crystal; symmetry; case; method; remark; result; expt.
H₂CrO₂; Cmc2₁, orthorhombic; sheet, 1-layer slab; rVV10; "not the ground state; doubtful: the gap is so narrow that the bands may be inverted"; directionally averaged hole effective mass (harmonic mean) 2.166 m₀; -
hcp indium metal(0001) surface; -; slab thickness = 15.8 Å; LDA; -; electronic density of states near the Fermi level (within about 0.2 eV) 0.480 states/eV per atom; -
Mg2SnCdSe4; P4/mmm; -; PBEsol; -; electronic density of states near the Fermi level (within about 0.4 eV) 0.089 states/eV per atom; -
ordered Sc₀.₇₅In₀.₂₅N; Cmmm, orthorhombic; C substitutional on N (CN) (next to 1 In and 5 Sc), 6.25% C-doped; HSEsol; -; "calculated largest energy gap near the Fermi level 1.157 eV; calculated highest occupied to lowest unoccupied eigenvalue gap 0.000 eV"; -
Y₂InGa₉N₁₂; P1, triclinic; -; PET-OMat-S (machine-learned potential); -; "isotropic shear modulus μ (Hill approximation) 68.08 GPa; Young's modulus E in the Hill approximation 176.2 GPa; maximum zone-centre phonon frequency ω_max of the modelled cell 679.3 cm⁻¹; energy of mixing ΔE_mix (reference states: InGa₃N₄ and YGa₃N₄, both in space group Pm) 0.248 meV per atom; VRH Poisson's ratio 0.294; isotropic aggregate VP 6.377 km/s"; -
BiSbSTe₂; R3m, rhombohedral; sheet, layer count 2; r2SCAN+rVV10; -; cleavage energy 0.3 J/m2; -
SrSnS₂(010) surface; P2₁/c, monoclinic; slab thickness = 11.7 Å; HSE06@PBE; -; calculated energy gap 2.2 eV; -
Li₂CrO₃; C2/c, monoclinic; -; PBE; -; net spin moment 0.3 μ_B/atom; -
SnGe₄STe₄; Cm, monoclinic; neutral Ge vacancy (VGe) (site 1 of 4), relative to the pure elements, supercell of 30 atoms; RPBE; -; defect formation enthalpy ΔHf 0.9 eV; -
ordered Si₀.₅Ge₀.₅C; P4̄m2, tetragonal; -; r2SCAN; -; average volume per atom 11 A^3/atom; -
Nb2CN; R-3m; (11-20) surface, 7.9 Å film; r2SCAN; -; electron work function 3.6 eV; -
hcp copper(0001) surface; P6₃/mmc, hexagonal; slab thickness = 14.9 Å; PET-OMat-S (machine-learned potential); -; specific surface energy 1.4 J/m2; Cu (Fm-3m): mean surface energy = 1.67 J/m² (near melting point)
Sb8Te3S9; -; sheet; PBE; -; electron effective mass 0.20 m₀; -
ordered Zr₀.₂₅Ti₀.₇₅Si₂; Cm, monoclinic; -; PBEsol; -; "lattice parameter along the a axis 7.131 angstrom; b-axis lattice constant 7.175 angstrom; length of lattice vector c 7.081 angstrom"; -
In3Ga2AlN6; P3m1; -; PBEsol; -; "lattice parameter along the a axis 3.340 angstrom; length of lattice vector c 16.44 angstrom"; -
ordered Ga₀.₅Al₀.₅N(112̄0) surface; P3m1, trigonal; slab thickness = 4.8 Å; LDA; -; electron affinity χ 4.3 eV; -
ScZnAlO₄(112̄0) surface; R3m, rhombohedral; slab thickness = 6.4 Å; PBE; -; electron affinity χ 2.7 eV; -
ordered Ge₀.₅Si₀.₅O₂(110) surface; C222₁, orthorhombic; slab thickness = 15.0 Å; LDA; -; electron affinity χ 4.7 eV; -
ordered W₀.₅Mo₀.₅S₂; Pmmn, orthorhombic; sheet, layer count 2; r2SCAN+rVV10; -; ionization energy 5.6 eV; -
Mg₃CuO₄; Pm3̄m, cubic; Fe substitutional on Mg (FeMg), sublattice concentration 1/12; PBEsol; -; "electronic density of states near the Fermi level (within about 0.4 eV) 0.284 states/eV per atom; spin polarization near the Fermi level -39.88 %; maximum site-projected spin moment 3.820 μ_B"; -
ordered Al₀.₅In₀.₅; P4/mmm, tetragonal; -; PBE; -; incompressibility 47 GPa; -
wurtzite GaP; P63mc; (11-20) surface, 5.7 Å film; PBE; -; electron affinity χ 4.5 eV; GaP (F-43m): electron affinity = 4 eV (300 K)
AuCdSn8; C222; -; MACE-MPA-0 (machine-learned potential); -; average volume per atom 27 A^3/atom; -
TaTiSi₂(010) surface; Pmc2₁, orthorhombic; slab thickness = 10.0 Å; PET-OMat-S (machine-learned potential); -; specific surface energy 2.4 J/m2; -
PbTe; P63/mmc; (010) surface, 7.7 Å film; r2SCAN; -; calculated energy gap 1.0 eV; bulk PbTe (phase not stated): band gap = 0.29 eV (298 K, direct, at L, optical absorption)
ordered In₀.₇₅Al₀.₂₅N; Pm, monoclinic; -; GFN1-xTB (tight binding); -; average volume per atom 16 A^3/atom; -
Sb8Te4SeS7; Pm; -; r2SCAN+rVV10; doubtful: it includes the strain energy of another functional's geometry; ΔEf -0.2 eV atom⁻¹; -
ZrMoTe8; P422; (100) surface, 19.7 Å film; revPBE; -; electronic density of states near the Fermi level (within about 0.2 eV) 0.619 states/eV per atom; -
Lu₆ZnSnC₂; P4/mmm, tetragonal; Si substitutional on C (SiC), sublattice concentration 1/6; PBEsol; -; electronic density of states near the Fermi level (within about 0.4 eV) 0.423 states/eV per atom; -
RuNiGe₂(001) surface; P2₁/m, monoclinic; slab thickness = 18.9 Å; r2SCAN; -; calculated energy gap 0.0 eV; -
ordered InTe₀.₅S₀.₅(100) surface; Pmn2₁, orthorhombic; slab thickness = 4.2 Å; PBEsol; -; ionization energy 5.3 eV; -
WCoB(001) surface; Pnma, orthorhombic; slab thickness = 6.6 Å; PBE; -; electron work function 4.2 eV; -